{"compound": "Hg5SeTe4", "space_group": "I-4m2", "method": "PBEsol", "modulus of rigidity (Hill average) [GPa]": 13.96, "Young's modulus E in the Hill approximation [GPa]": 37.83, "c11 [GPa]": 67.91, "c12 [GPa]": 25.69, "c13 [GPa]": 38.26, "c33 [GPa]": 52.78}
{"compound": "B₃AlP₃As", "space_group": "Amm2", "method": "SevenNet-0 (machine-learned potential)", "modulus of rigidity (Hill average) [GPa]": 37.05, "Young's modulus E in the Hill approximation [GPa]": 99.78, "polycrystalline Poisson's ratio ν (Hill average)": 0.346, "empirical Vickers hardness estimate [GPa]": 5.595, "longitudinal wave velocity of the polycrystalline aggregate [km s⁻¹]": 6.782, "transverse elastic wave velocity in the polycrystal [km s⁻¹]": 3.287}
{"compound": "ordered Ba₀.₅Sr₀.₅Cl₂", "space_group": "P4/mmm", "system": "1/1 SL", "method": "PBEsol", "modulus of rigidity (Hill average) [GPa]": 13.73, "Young's modulus E in the Hill approximation [GPa]": 36.52, "polycrystalline Poisson's ratio ν (Hill average)": 0.330, "longitudinal wave velocity of the polycrystalline aggregate [km s⁻¹]": 3.965, "transverse elastic wave velocity in the polycrystal [km s⁻¹]": 1.997, "Debye temperature (elastic) [K]": 215.8}
{"compound": "Au₂Na₄PAs", "space_group": "Amm2", "method": "PET-OMat-S (machine-learned potential)", "modulus of rigidity (Hill average) [GPa]": 10.16, "Young's modulus E in the Hill approximation [GPa]": 27.22, "polycrystalline Poisson's ratio ν (Hill average)": 0.340, "longitudinal wave velocity of the polycrystalline aggregate [km s⁻¹]": 2.785, "transverse elastic wave velocity in the polycrystal [km s⁻¹]": 1.372, "Debye temperature (elastic) [K]": 161.8}
{"compound": "ZnPd₂Mg₆", "space_group": "P-3m1", "method": "PET-MAD-S 1.6 (machine-learned potential)", "modulus of rigidity (Hill average) [GPa]": 24.42, "Young's modulus E in the Hill approximation [GPa]": 64.66, "c11 [GPa]": 116.6, "c12 [GPa]": 49.61, "c13 [GPa]": 24.64, "c33 [GPa]": 120.9}
{"compound": "layered hexagonal MoMgN₂", "system": "under 6 GPa pressure", "method": "r²SCAN", "modulus of rigidity (Hill average) [GPa]": 217.4, "Young's modulus E in the Hill approximation [GPa]": 522.7, "c11 [GPa]": 616.0, "c12 [GPa]": 185.6, "c13 [GPa]": 110.2}
{"compound": "Cu2ZnSiSe4", "space_group": "I-42m", "method": "PET-OMAD-S (machine-learned potential)", "modulus of rigidity (Hill average) [GPa]": 28.95, "Young's modulus E in the Hill approximation [GPa]": 76.46, "c11 [GPa]": 94.59, "c12 [GPa]": 59.20, "c13 [GPa]": 59.26, "c33 [GPa]": 94.98}
{"compound": "TaMo2", "space_group": "Cmcm", "method": "SevenNet-0 (machine-learned potential)", "modulus of rigidity (Hill average) [GPa]": 39.14, "Young's modulus E in the Hill approximation [GPa]": 111.3, "polycrystalline Poisson's ratio ν (Hill average)": 0.422, "longitudinal wave velocity of the polycrystalline aggregate [km s⁻¹]": 4.830, "transverse elastic wave velocity in the polycrystal [km s⁻¹]": 1.778, "Debye temperature (elastic) [K]": 235.3}
{"compound": "ZnPt₄La", "space_group": "Cmmm", "method": "MACE-MPA-0 (machine-learned potential)", "modulus of rigidity (Hill average) [GPa]": 49.89, "Young's modulus E in the Hill approximation [GPa]": 134.8, "polycrystalline Poisson's ratio ν (Hill average)": 0.351, "longitudinal wave velocity of the polycrystalline aggregate [km s⁻¹]": 3.857, "transverse elastic wave velocity in the polycrystal [km s⁻¹]": 1.849, "Debye temperature (elastic) [K]": 233.3}
{"compound": "Mg3Hg4S5Se2", "space_group": "R3m", "method": "MACE-MPA-0 (machine-learned potential)", "modulus of rigidity (Hill average) [GPa]": 16.36, "Young's modulus E in the Hill approximation [GPa]": 44.07, "c11 [GPa]": 71.71, "c12 [GPa]": 40.77, "c13 [GPa]": 31.51, "c33 [GPa]": 80.40}
{"compound": "IrMnTiHf", "space_group": "P4mm", "method": "MACE-MPA-0 (machine-learned potential)", "modulus of rigidity (Hill average) [GPa]": 77.59, "Young's modulus E in the Hill approximation [GPa]": 202.2, "c11 [GPa]": 279.4, "c12 [GPa]": 105.5, "c13 [GPa]": 123.5, "c33 [GPa]": 277.1}
{"compound": "MgInZr8Cu2", "space_group": "I4/mmm", "method": "PET-OMat-S (machine-learned potential)", "modulus of rigidity (Hill average) [GPa]": 35.15, "Young's modulus E in the Hill approximation [GPa]": 92.17, "frequency of the highest optical mode at Γ in the computed cell [1/cm]": 238.9, "mixing energy relative to MgZr₄Cu and InZr₄Cu in the P4/mmm structure [meV atom⁻¹]": -16.99, "polycrystalline Poisson's ratio ν (Hill average)": 0.311, "longitudinal wave velocity of the polycrystalline aggregate [km s⁻¹]": 4.434}
{"compound": "Bi₂Ca₂Ba", "space_group": "P-3m1", "method": "PET-OMAD-S (machine-learned potential)", "modulus of rigidity (Hill average) [GPa]": 14.91, "Young's modulus E in the Hill approximation [GPa]": 37.82, "c11 [GPa]": 47.01, "c12 [GPa]": 19.32, "c13 [GPa]": 20.72, "c33 [GPa]": 32.82}
{"compound": "Mo₄NbW", "space_group": "P-3m1", "method": "HISS", "modulus of rigidity (Hill average) [GPa]": 127.9, "Young's modulus E in the Hill approximation [GPa]": 333.9, "c11 [GPa]": 460.8, "c12 [GPa]": 200.3, "c13 [GPa]": 216.6, "c33 [GPa]": 391.6}
{"compound": "BiBaK", "space_group": "F-43m", "method": "PBEsol", "modulus of rigidity (Hill average) [GPa]": 8.80, "Young's modulus E in the Hill approximation [GPa]": 22.86, "c11 [GPa]": 33.46, "c12 [GPa]": 11.76, "c44 [GPa]": 7.64}
{"compound": "Al₇As₃Sb₄", "space_group": "R3m", "method": "PET-MAD-S 1.6+D3(BJ) (machine-learned potential)", "modulus of rigidity (Hill average) [GPa]": 32.86, "Young's modulus E in the Hill approximation [GPa]": 83.07, "c11 [GPa]": 106.4, "c12 [GPa]": 37.35, "c13 [GPa]": 29.90, "c33 [GPa]": 121.6}